Computed values

r2SCAN predicts that FeCo5 intermetallic in P-62m, No. 189 has a formation enthalpy of 0.06 eV/atom.